First-principles data

TiSiP (space group P4/nmm) was studied in r²SCAN, where its average volume per atom equals 14.7 Å^3/atom.